DFT results

Ca₂Pd₃Ge₂ (No. 51) by r2SCAN => resistivity times mean free path along worst axis 65.9 ×10⁻¹⁶ Ω m²
MgV₂O₆ (No. 4) by r2SCAN => calculated least direct gap 1.71 eV
WNi₄Pt₄ (No. 139) by r2SCAN => magnetisation 0.20 T, spin polarisation at Fermi level -47 %
ZrSnSb (No. 129) by r2SCAN => interband ε2 (3 eV) 22, interband ε2 (5 eV) 12
EuPt₄Ag (No. 216) by r2SCAN => interband ε2 (0.5 eV) 94, interband ε2 (0.75 eV) 55, interband ε2 (1 eV) 34, interband ε2 (1.25 eV) 30, interband ε2 (1.5 eV) 30, interband ε2 (2 eV) 16
CaMo₂O₅(SeO₃)₂ (No. 2) by r2SCAN+rVV10 shifted to the HSE06 gap => onset of direct absorption at 1 per μm 3.83 eV, calculated onset above band gap 0.14 eV, onset of direct absorption at 10 per μm 4.24 eV, direct absorption at 589 nm 0.00 per μm, efficiency of an ideal solar cell 0.5 μm thick by direct absorption 0.2 %
LaUPu2O8 (Pmmm) by r2SCAN+U => electrons per atom (filled shells, O 2p) 4.7, band centre from the valence band top (filled shells, O 2p) -3.19 eV
Y₂IrPd₃Ge₄ (No. 115) by r2SCAN => energy of formation -0.79 eV per atom
RbLiFeBr₄ (No. 82) by r2SCAN+U+rVV10 => volume 34.2 Å³ per atom
ScHfCoCu (No. 216) by r2SCAN => colour CIELAB (L*) 75, colour CIELAB (a*) 3, colour CIELAB (b*) 12, colour CIELAB (C*) 12
Ba5Ca4 (I4/mmm) by r2SCAN => volume 56.2 Å³ per atom
Rb₂NaIrBr₆ (No. 164) by r2SCAN+rVV10 => volume 31.4 Å³ per atom
Ca₅LaN₄ (No. 12) by r2SCAN => elastic constant (C44) 27.1 GPa, elastic constant (C55) 25.2 GPa, elastic constant (C66) 43.0 GPa, elastic constant (C15) -3.3 GPa, elastic constant (C25) -2.5 GPa, elastic constant (C35) -2.4 GPa
Sc3PSe2 (C2/m) by r2SCAN => elastic constant (C46) 18.4 GPa
MnFe₆Ge₆ (No. 191) by r2SCAN => colour CIELAB (L*) 77, colour CIELAB (a*) 0.00, colour CIELAB (b*) 3, colour CIELAB (C*) 3
TlBaTaS4 (P21/m) by r2SCAN+rVV10 => calculated least direct gap 2.83 eV, calculated band gap with spin-orbit coupling 2.73 eV
Sc₅TeSe₅ (No. 12) by r2SCAN => elastic constant (C44) 30.9 GPa, elastic constant (C55) 55.5 GPa, elastic constant (C66) 32.1 GPa, elastic constant (C15) -13.2 GPa, elastic constant (C25) 1.3 GPa, elastic constant (C35) 18.6 GPa
Ba2Cd2O2SeS (P3m1) by HSE06 => calculated least direct gap 2.61 eV, calculated band gap with spin-orbit coupling 2.48 eV, calculated least direct gap with spin-orbit coupling 2.48 eV
GeSiTe₃ (No. 162) by r2SCAN+rVV10 => states at the Fermi level 0.46 per eV per atom
NdY₃S₆ (No. 11) by r2SCAN => electron density of states mass 0.85 m_e, effective density of conduction states at 300 K 2e+19 per cm³, distance to the next conduction band 0.58 eV, hole mass 0.78 m_e, hole density of states mass 1.0 m_e, effective density of valence states at 300 K 2.6e+19 per cm³
HfMn3B2 (P6/mmm) by r2SCAN => net moment 0.96 μB per atom
LaTiPO (No. 129) by r2SCAN => field gradient Vzz (La) 3.09 ×10²¹ V/m², field gradient's asymmetry (La) 0.00, quadrupole coupling size (La) 15.4 MHz, highest NQR line (La) 3.30 MHz, field gradient Vzz (Ti) 5.91 ×10²¹ V/m², field gradient's asymmetry (Ti) 0.00
Ag₃SbSe₄ (No. 121) by GW (G0W0@HSE06) => quasiparticle weight at valence top 0.72, quasiparticle weight at conduction bottom 0.74
MnZn₁₃ (No. 12) by r2SCAN => energy of formation -0.02 eV per atom